Calculated properties

We ran derived from HSE06, and from a hydrogen-like model (on r2SCAN+rVV10's band mass), and from the study of a defect (r2SCAN+rVV10, against HSE06's band edges) on Cd on the In site in wurtzite indium antimonide in P6₃mc and found that its formation energy of ionised Cd at the valence-band top is 0.44 eV.